Within r²SCAN+rVV10 with HSE06 band edges, a S monovacancy (VS) in MoS$_3$SeW (#156) (Wyckoff position 1b at (1/3, 2/3, 0.43)) is found to have a ZPL for capture of a valence-band hole (initial charge state -1) of 0.79 eV, a relaxation energy for hole capture in charge state -1 of 0.08 eV, an emission maximum assuming radiative hole capture by a center of charge -1 of 0.71 eV and an emission bandwidth at 300 K for hole capture by a center of charge -1 of 0.15 eV.

Within HSE, a BaF$_6$MnZn(10$\bar{1}$0) slab (#149) (top layer half a plane of BaF$_2$, then Mn, from the bulk band edges) is found to have an electron affinity (EA) of 1.78 eV.